According to HSE06 ΔSCF on r2SCAN+rVV10 geometries, a surface Zn atom (bonded to 3 O, and to N of the adsorbate; 0.1 Å above the adsorbate-free surface's top heavy atom; one of 2 alike) beside the adsorbed product of the step Zr(NMe2)4 → Zr(NMe2)3* + NMe2* on clean wurtzite ZnO(10-10) (coverage 0.75 per nm²) (remark: its lab check passed, but had no case like this; the product may have lower forms) has a core-level Zn 2p3/2 binding-energy shift (relative to the substrate's own line) of -0.03 eV.